DFT results

[rev-vdW-DF2] CCHCCHCH(C)O* dissociation to CCHCCCH(C)O* + H* at the (10-15) surface of ruthenium: carbon-hydrogen distance in the activated complex (bond being broken) = 1.57 Å, ν‡ (magnitude of the imaginary frequency, fixed slab) = 861 cm-1, net Bader charge of the adsorbate at the transition state = -1.89 e, zero-point energy correction to the forward activation energy = -0.20 eV